transition-state theory with Eckart tunneling on PBE0-D3(BJ)//ωB97X-D3(BJ) run on insertion channel of the gas-phase GeH2 + SiH2Cl2 reaction leading to GeH2ClSiH2Cl (remark: the same calculation in ωB97M-V missed its lab check on rates; may be far slower at low pressure) finished: base-10 logarithm of the limiting high-pressure rate constant k∞ in cm³ molecule⁻¹ s⁻¹ at 100 °C = -12.6, base-10 logarithm of the limiting high-pressure rate constant k∞ in cm³ molecule⁻¹ s⁻¹ at 200 °C = -12.8, base-10 logarithm of the limiting high-pressure rate constant k∞ in cm³ molecule⁻¹ s⁻¹ at 300 °C = -12.9, base-10 logarithm of the limiting high-pressure rate constant k∞ in cm³ molecule⁻¹ s⁻¹ at 400 °C = -12.9
hybrid DFT (HSE06) run on monoclinic zirconium oxide (space group P21/c, no. 14), C on the O site (C(O)), on the O site with 3 Zr neighbours at a mean 2.09 Å, net spin 1 μB at charge +1 and 0 μB at charge 0, in a metastable form at charge 0 (remark: one charge is never the lowest (negative U); the host also self-traps holes; such barriers missed their lab check, and real ones can be far lower) finished: classical activation energy for hole capture at charge 0, from the CC diagram = 1.42 eV, Marcus-theory energy barrier to hole capture, initial charge 0 = 1.44 eV
LAK on r²SCAN geometries run on amorphous In-Zn oxide (In:Zn = 2:1), O atom (bonded to 3 In and 1 Zn at 1.95 to 2.26 Å), defect-free, quenched sample 5 (remark: such values missed their lab check; a learned potential made the glass) finished: C_Q (e²qQ/h) of ¹⁷O = -2.02 MHz
r²SCAN+rVV10//rev-vdW-DF2 run on cyclo-C(CHCH2)CHCHCHCH adsorbed on Rh(100) (remark: the same calculation in rev-vdW-DF2 missed its lab check) finished: formation energy w.r.t. CH4(g) + H2(g) = 5.00 eV
DFT (PBEsol) run on fully OH-passivated Si(111) (one group on each first-layer atom), band of the Si-O stretch of OH bonded to Si (mixed with the motion of the slab's own bonds; the lower in wavenumber of 2 such; 7 modes per cell) at the reacting site before the step O-H* + HfCl4 → O-HfCl3* + HCl, 1.2 nm² cell (remark: not checked against measurements; an idealized termination) finished: IR intensity per cell with the field normal to the surface = 0.5 km/mol
harmonic transition-state theory on rev-vdW-DF2 run on dissociation of adsorbed HCHO into adsorbed CH2 and O on CH3-precovered Ru(0001) (5.9 CH3 per nm²), 1.02 nm² cell (remark: this method missed its lab check on clean surfaces' barriers; any barrier to entering the layer is left out) finished: log10 of the reactive sticking coefficient at 300 °C, neglecting site blocking by the layer = -1.6
BEEF-vdW on rescaled rev-vdW-DF2 geometries run on Ga in place of one Ti atom 1.1 Å below the Si/Ti-terminated Ti5Si3(0001) surface (remark: the same calculation in rev-vdW-DF2 missed its lab check on pure metals; reference state: run without spin, though it may be magnetic) finished: segregation energy relative to the equivalent site 3.8 Å below the surface (negative if this site is favored) = -0.05 eV
DFT (PBEsol) run on hydrogen-covered (100) face of Si0.5Ge0.5 (2×1 phase, one H bound to each dimer atom), band of the bend of SiH bonded to three Ge (one mode per cell), 1.2 nm² cell (remark: not checked against measurements; one random arrangement of the alloy) finished: IR intensity per cell with the field normal to the surface = 0.1 km/mol